* gaseous SbEt3, name: triethylantimony: ωB97M-V//ωB97X-D3(BJ) Sb 5p share of the orbital emptied by vertical ionization 60 %, C 2p share of the orbital emptied by vertical ionization 18 %, Sb 5s share of the orbital emptied by vertical ionization 13 %, H 1s share of the orbital emptied by vertical ionization 6 %, root-mean-square radius of the orbital emptied by vertical ionization 1.9 Å
* the aqueous cleavage of the Si-O bond of SiF3-OGe(OH)3 (a cluster model of SiGe's oxide) by water (helped by H3PO4), 3 further explicit waters, etchant at 1 mol/L, associative path: B3LYP-D4/C-PCM (remark: this method missed its lab check) Gibbs energy rise at 25 °C (between the two points that set ωB97M-V's barrier) 30.5 kJ/mol
* the gas-phase dissociative electron attachment e⁻ + RhOI2 → RhI2 + O⁻: B2GP-PLYP-D3(BJ)//ωB97X-D3(BJ) (remark: not checked against measurements; a ground state's spin is unsure) thermochemical threshold energy at 0 K 2.97 eV
* S substituting for Si at the metastable form of the coincidence interface of C54 TiSi2(001) with N-terminated TiN(111), 1.38 nm² per solute atom, 7:19 coincidence of surface unit cells, 4.2° in-plane rotation, strain in TiN of -3.1% and -3.6%, a-axis shortest and c-axis longest: DFT (PBEsol) (remark: the same calculation in r2SCAN missed its lab check; an idealized interface, with no sites tried inside the TiN; the clean interface may be only metastable; the conductor would break within itself first; the fracture surfaces are metastable) Rice-Wang change in the work of separation per solute atom (negative if embrittling) (solute on the TiSi2 fracture surface) -1.88 eV
* elementary step MoO(OH)I₂* + * → MoO₂I₂* + H* on Mo(111): optB88-vdW//rev-vdW-DF2 (remark: the same calculation in rev-vdW-DF2 missed its lab check; the barrier may be far too high, as the path may not begin at the reactant's lowest pose) activation barrier from the adsorbed reactant 1.74 eV
* gas-phase dissociative ionization e⁻ + SiH2(NsBu2) → SiH(NsBu2) + H⁺ + 2 e⁻: PBE0-D3(BJ)//ωB97X-D3(BJ) (remark: not checked against measurements) thermochemical threshold energy at 0 K 15.85 eV
* GaP (F-43m), slip by 1/2[1-10] on (111), in the shuffle set, with 2×10²⁰ free holes per cm³: PBEsol on r2SCAN geometries (remark: not checked against measurements) unstable stacking fault energy (relaxed only along the normal) 1375 mJ/m²
* missing As atom near the interface of Al₂O₃ on In₀.₅Ga₀.₅As(001) terminated by cations, 4.8 Å into the In0.5Ga0.5As from interface 2, the lower cation-terminated (001) face of In0.5Ga0.5As against Al2O3, at a site bonded to 2 Ga + 2 In, Fermi level at the VBM of In0.5Ga0.5As, against grey As: r2SCAN meta-GGA (remark: one site in one model; includes a wider rearrangement of the stack; not checked against measurements) formation energy (charge -2) 4.11 eV
* wurtzite-structure ZnO with 8.33% of its cation sites occupied by Be, (0001) film, εxx = εyy = 0%, single SQS cell (Zn₄₄Be₄O₄₈): DFT-LDA (remark: not checked against measurements) longitudinal sound speed along c at open circuit 6.77 km/s
* an isolated pair of neutral Mg and Cl atoms, lowest electronic state found, head-on collision, by centre-of-mass energy: scalar-relativistic Hartree-Fock (remark: not checked against measurements) distance of closest approach (at 1 eV) 1.669 Å, distance of closest approach (at 3 eV) 1.589 Å, distance of closest approach (at 10 eV) 1.421 Å, distance of closest approach (at 30 eV) 1.184 Å, distance of closest approach (at 100 eV) 0.851 Å, distance of closest approach (at 300 eV) 0.611 Å
* an isolated pair of neutral Pd and Xe atoms, lowest electronic state found, relative to the separate atoms: scalar-relativistic MP2 (remark: not checked against measurements) interaction energy (0.35 Å apart) 9192.8 eV, interaction energy (0.4 Å apart) 6381.8 eV, interaction energy (0.45 Å apart) 4627.6 eV, interaction energy (0.5 Å apart) 3438.9 eV, interaction energy (0.6 Å apart) 1952.2 eV, interaction energy (0.7 Å apart) 1131.6 eV
* a-SiO₂ with a surface OH coverage of 4.1 per nm², Mo(C6H6)2 adsorbed on a full inhibitor layer of bis(dimethylamino)dimethylsilane (bound by SiMe2(NMe2)2 + H* → SiC4H12N* + C2H7N; 2.1 per nm²), less one molecule per cell,, 1.45 nm² surface unit cell: r2SCAN+rVV10 (remark: not checked against measurements; a structure isn't fully relaxed; one patch of a glass that a learned potential made; the reference layer relaxed to a lower form; the slab has a lower form) molecular adsorption energy (negative if bound) -0.74 eV